| crystal | case | theory | remark | result |
|---|---|---|---|---|
| clean silicon (100) surface with p(2×2) dimer buckling | band of the N-C stretch of CH3 bonded to N (mixed with the rock of CH3 bonded to N; N-C stretch of CH2 bonded to C and N; the higher in wavenumber of 2 such; one mode per cell) at the reacting site after the step Hf(NEtMe)4 → Hf(NEtMe)3* + NEtMe*, 1.2 nm² supercell | PBEsol | the product may have lower forms | average length of the stretching bonds 1.439 angstrom |
| a-SiO2 terminated by OH at an areal density of 4.1 nm⁻² | band of the antisymmetric C-H stretch of CH3 bonded to N (the lower in wavenumber of 2 such; 3 modes per cell) at the reacting site before the step O-H* + O-Hf(NEtMe)3* → (O)2Hf(NEtMe)2* + HNEtMe (earlier: Hf(NEtMe)4 binds at O-H and loses NEtMe as HNEtMe), 1.5 nm² supercell | r2SCAN+rVV10 | one small patch, and a learned potential made the glass | average length of the stretching bonds 1.100 angstrom; Cartesian force constant of the bonded pair projected onto the bond axis 27.9 eV/Å² |
| β-Si3N4(0001) with 6.0 NH2 and 6.0 NH per nm² | band of the antisymmetric N-H stretch of hydrogen-bonded NH2 bonded to Si (one mode per cell) at the reacting site after the step N-H* + HfCp(NMe2)3 → N-Hf(C5H5)(NMe2)2* + HNMe2, 1.5 nm² cell | PBEsol | the product may have lower forms | average length of the stretching bonds 1.026 angstrom |